{"compound": "hydrogen-covered Si(001) (2×1 reconstruction, lateral strain +1.5%)", "system": "neutral Sb atom on Si's site, slab area 2.44 nm² per cell", "method": "r²SCAN+rVV10", "remark": "a state is metallic, and so sensitive to the k-mesh", "mean length of the Sb atom's bonds to the host (in the third atomic layer (between the dimer rows)) [Å]": 2.61, "mean length of the Sb atom's bonds to the host (in the third atomic layer (under a dimer row)) [Å]": 2.56, "mean length of the Sb atom's bonds to the host (in the fourth atomic layer (between the dimer rows)) [Å]": 2.59, "mean length of the Sb atom's bonds to the host (in the fourth atomic layer (under a dimer row)) [Å]": 2.54, "mean length of the Sb atom's bonds to the host (in the sixth atomic layer) [Å]": 2.57, "mean length of the Sb atom's bonds to the host (in the ninth atomic layer) [Å]": 2.57}
{"compound": "clean GaN(0001) with a 2×2 Ga-adatom reconstruction", "system": "neutral Sb atom on N's site, periodic surface cell, 1.05 nm²", "method": "r²SCAN+rVV10", "remark": "includes a rearrangement of the surface", "fourth-layer mean Sb–host bond length [Å]": 2.49}